Simulation summary

BaYPt4 (R-3m, #166) / r²SCAN / V/N 20.0 Å3/atom
Y2MgGeO6 (R3, #146) / r²SCAN / incompressibility 127 GPa
Rb2Ce2Ti3O10 (Cmce, #64) / HSE06 / formation enthalpy -3.14 eV per atom
ZrNi (Pnma, #62) / r²SCAN / incompressibility 145 GPa
Sc3SiB6 (P2/m, #10) / r²SCAN / incompressibility 174 GPa
K3NaIr8Zn4Ge8 (P4mm, #99) / r²SCAN+rVV10 / mean specific surface energy of the Wulff polyhedron 0.42 J m⁻² / Wulff area ratio A_{hkl}/A_total for the dominant form 76 % / Wulff shape flatness 6.34 / equilibrium crystal shape (ECS) elongation 1 / Wulff crystal sphericity 0.56 / nanoparticle formation energy (size 5 nm) -0.193 eV per atom
Y7V8O24 (P1, #1) / r²SCAN / shear modulus G 93 GPa
TaW4 (I4/m, #87) / PBEsol / formation enthalpy -0.08 eV per atom